Formula, Symmetry, System, Theory, Remark, Result
VHfS₂TeSe, -, two-dimensional (2D) nanosheet, r²SCAN+rVV10, -, density of states within about 0.4 eV of the Fermi level 0.387 states/eV per atom; spin polarisation near the Fermi level 70.61 %; largest spin moment on one atom 1.480 μB
TiZr₃N₄, "I4/mmm, tetragonal", -, PBEsol, -, calculated band gap 0.0 eV
Zn₂HgSSe₂, "Imm2, orthorhombic", "Br_Se center (next to 4 Zn), 1 in 10", r2SCAN, -, lattice constant a 4.032 Å; lattice constant b 4.086 Å; lattice constant c 17.65 Å; mean distance from the doped site to its 4 nearest neighbours 2.712 Å; change in volume per atom 2.258 %
BiCaBaBr, "R3̄m, rhombohedral", "Br_Bi⁰ center, 32-atom cell", HSE06, "doubtful: the moment doesn't fit the electron count, so bands are partly filled on this k-mesh", calculated widest gap near the Fermi level 1.631 eV; calculated gap between filled and empty levels 0.000 eV; net spin moment of the cell 1.75 μB; largest spin moment on one atom 0.069 μB
Al₃AgCo₂, "P4/mmm, tetragonal", "Al_Co⁰ center, 24-atom cell, from the pure elements", r2SCAN, -, formation energy 1.3 eV
AlAg₅ (101̄0) surface, "P6̄2m, hexagonal", 8.6 Å film, PBEsol, -, surface energy 1.2 J/m²
Ni₇Mo₆, "R3̄m, rhombohedral", -, EAM (force field), -, volume 13 Å³ per atom
Nb2WMo, F-43m, "neutral Nb vacancy (next to 4 Mo and 4 Nb), 32-atom cell, from the pure elements", PET-OMAD-S (machine-learned potential), -, formation energy 3.2 eV
V15Co, Cmmm, "Mn substituting for V (site 2 of 7), 6.67% Mn", AM05, -, density of states within about 0.4 eV of the Fermi level 1.330 states/eV per atom
Cu₆Ag, "R3̄, rhombohedral", -, HSE06, doubtful: it includes the strain energy of another functional's geometry, formation energy 0.1 eV per atom
GaAu₂LaSi (100) surface, "P4/nmm, tetragonal", 10.8 Å film, r2SCAN, -, surface energy 1.2 J/m²
CdSn₅TeSe₅, "Cm, monoclinic", -, r2SCAN, -, hole mass (harmonic mean over directions) 0.179 m_e
ZrCu3, P63/mmc, "(10-10) surface, 9.7 Å film", r²SCAN+SOC, doubtful: it includes the strain energy of another functional's geometry, surface energy 1.5 J/m²
NiRh₂Mg (100) surface, "I4̄m2, tetragonal", 7.5 Å film, LDA, -, density of states within about 0.2 eV of the Fermi level 1.298 states/eV per atom
AuFeSr₂O₆, "R3̄, rhombohedral", -, PBEsol, not the ground state; doubtful; without LO-TO splitting, highest zone-center phonon frequency 550 cm⁻¹
AgNCO, P21/m, "Se substituting for Ag, 1 in 8", r²SCAN+rVV10, -, substitution energy 1.8 eV